LaSF (P4/nmm, tetragonal) was studied in SOGGA, where its formation energy equals -3.1 eV/atom.

Within r2SCAN+D4, Al5P3Sb2 (R3m, rhombohedral) is found to have a formation energy of -0.5 eV/atom.

TiAg5 (P-62m, hexagonal) was studied in PET-OMAD-S (machine-learned potential), where its formation energy equals 0.0 eV/atom.

In7N2P4As (R3m, rhombohedral) was studied in SOGGA (remark: doubtful: it includes the strain energy of another functional's geometry), where its formation energy equals 0.0 eV/atom.

CaNiCu (Imma, orthorhombic) was studied in PBEsol, where its formation energy equals -0.1 eV/atom.

Within PBEsol, K2ZrClI3Br2 (Cm, monoclinic) is found to have a formation energy of -1.6 eV/atom.

Within optB86b-vdW, AuAgSb4 (P2/m) (remark: doubtful: it includes the strain energy of another functional's geometry) is found to have a formation energy of 0.0 eV/atom.

V6PtNi (Pm-3, cubic) was studied in r2SCAN, where its formation energy equals -0.3 eV/atom.

GaAl4Sb2As3 (R3m) was studied in HSE06 (remark: doubtful: it includes the strain energy of another functional's geometry), where its formation energy equals -0.4 eV/atom.

Within optB88-vdW, LaScPt2Ga2 (P-3m1, trigonal) is found to have a formation energy of -1.1 eV/atom.

La2CoSn (R3m) was studied in r2SCAN, where its formation energy equals -0.3 eV/atom.

TaV2Pd9 (P-3m1, trigonal) was studied in HSE06, where its formation energy equals -0.6 eV/atom.

Within PET-OMat-S (machine-learned potential), VNi2Al2Ga (I4/mmm, tetragonal) is found to have a formation energy of -0.5 eV/atom.

Within r2SCAN, InTaO4 (I41md) is found to have a formation energy of -2.6 eV/atom.

Sc4InN5 (Immm) was studied in r2SCAN+D3(BJ), where its formation energy equals -1.8 eV/atom.

SrSnO3 (Cmcm, orthorhombic) was studied in N12, where its formation energy equals -2.2 eV/atom.

Within HSE06, Zr2MoCu (P4/mmm, tetragonal) is found to have a formation energy of -0.1 eV/atom.

Within HSE06, CaAu2AlS4 (I-42m, tetragonal) (remark: doubtful: it includes the strain energy of another functional's geometry) is found to have a formation energy of -0.9 eV/atom.

NiSe6IBr (P1) was studied in rVV10, where its formation energy equals -0.2 eV/atom.

Within r2SCAN+SOC, SrLaN4 (C2, monoclinic) is found to have a formation energy of -0.8 eV/atom.

Within SCAN+rVV10, AuCdCuZn (F-43m, cubic) (remark: doubtful: it includes the strain energy of another functional's geometry) is found to have a formation energy of -0.1 eV/atom.

Within HSE06, BeZnPb2Sb2As2 (P1, triclinic) is found to have a formation energy of 0.0 eV/atom.

Within r2SCAN, Ga3AlBi3N (Pmm2, orthorhombic) is found to have a formation energy of 0.0 eV/atom.

AlLaZnIn2 (I-4m2) was studied in PET-MAD-S 1.6 (machine-learned potential), where its formation energy equals -0.4 eV/atom.